DFT results

| formula | space group | method | algebraically smallest principal piezoelectric strain constant under a polar-axis field [pC/N] | maximum thickness-shear electromechanical coupling coefficient k² [%] | highest e31,f of a substrate-clamped film [C/m2] | maximum energy harvesting figure of merit e31,f²/ε [GPa] |
|---|---|---|---|---|---|---|
| SrThO₃ | R3c, no. 161 | r2SCAN | -2.8 | 1.9 | 0.63 | 2.6 |